Simulation summary

Compound, Symmetry, System, Theory, Result
V4Mo, -, "(0001) film, about 9 Å thick ({111} on the underlying cubic axes), with Nb for the outermost V", HSE06, mean density of states in a window of roughly ±0.2 eV centred on E_F 1.085 states/eV per atom
(010)-oriented SrLaIr2Ge4 surface, Amm2, thickness t = 11.0 Å, v2-sregTM, mean density of states in a window of roughly ±0.2 eV centred on E_F 0.607 states/eV per atom
(100)-oriented FePd3Cu surface, Cmcm, thickness t = 3.9 Å, LDA+SOC, mean density of states in a window of roughly ±0.2 eV centred on E_F 0.930 states/eV per atom; largest local spin magnetic moment μ_spin 3.209 Bohr magnetons; largest orbital moment magnitude on any atom 0.072 Bohr magnetons
(11-20)-oriented V3Ru4Zn surface, R-3m, thickness t = 4.2 Å, r2SCAN, mean density of states in a window of roughly ±0.2 eV centred on E_F 0.909 states/eV per atom
(110)-oriented MnNi2Zn surface, Fm-3m, thickness t = 4.0 Å, r2SCAN, mean density of states in a window of roughly ±0.2 eV centred on E_F 0.478 states/eV per atom; largest local spin magnetic moment μ_spin 4.119 Bohr magnetons
TiV2, -, "film, in (10-10) orientation,, ca. 13 Å thick, outermost vanadium exchanged for tantalum", optB88-vdW, mean density of states in a window of roughly ±0.2 eV centred on E_F 1.613 states/eV per atom
Ta5Sb4, I4/m, "(001) surface, 3.5 Å film", PBEsol, mean density of states in a window of roughly ±0.2 eV centred on E_F 0.885 states/eV per atom
(0001)-oriented Ti2VMo2 surface, R-3m, thickness t = 13.5 Å, GAM, mean density of states in a window of roughly ±0.2 eV centred on E_F 1.294 states/eV per atom
(100)-oriented Rh3BSn surface, I4/mcm, thickness t = 11.4 Å, r2SCAN, mean density of states in a window of roughly ±0.2 eV centred on E_F 0.392 states/eV per atom
(110)-oriented AuAgIn surface, I4mm, thickness t = 15.2 Å, r2SCAN, mean density of states in a window of roughly ±0.2 eV centred on E_F 0.284 states/eV per atom
Fe5Co4Ni, P4/m, "(101) surface, 10.3 Å film", PBEsol, mean density of states in a window of roughly ±0.2 eV centred on E_F 0.817 states/eV per atom; spin polarisation of the electronic states near the Fermi level -60.39 %; largest local spin magnetic moment μ_spin 2.955 Bohr magnetons
(001)-oriented ordered Zr0.5Ti0.5N surface, I41/amd, thickness t = 4.4 Å, r2SCAN, mean density of states in a window of roughly ±0.2 eV centred on E_F 0.540 states/eV per atom